{"compound": "CaWO4 (calcium tungsten oxide)", "space_group": "No. 13", "system": "(010) face, 17.3 Å film", "method": "MGGAC", "EA [eV]": 3.21}
{"compound": "Al2InN3(010) surface", "space_group": "No. 9", "system": "4.9 Å film", "method": "r2SCAN+D3(BJ)", "EA [eV]": 3.82}
{"compound": "MgZn3O4", "space_group": "C2/m", "system": "(100) surface, 11.0 Å film", "method": "HSE06", "EA [eV]": 3.50}
{"compound": "In2BiSbTe6", "system": "2D sheet", "method": "LDA", "remark": "doubtful", "EA [eV]": 4.98}
{"compound": "Sr2SiO4", "space_group": "Fddd", "system": "(001) surface, 12.9 Å film", "method": "r²SCAN", "EA [eV]": 1.91}
{"compound": "BeH2 (beryllium hydride)", "space_group": "No. 122", "system": "(110) face, 13.9 Å film", "method": "r²SCAN", "EA [eV]": 3.33}
{"compound": "MgLiCl2Br(010) surface", "space_group": "No. 11", "system": "11.3 Å film", "method": "r2SCAN+D3(BJ)", "EA [eV]": 1.85}
{"compound": "MoSSe", "space_group": "No. 160", "system": "2D sheet, 4 layers", "method": "MS1", "remark": "doubtful", "EA [eV]": 3.65}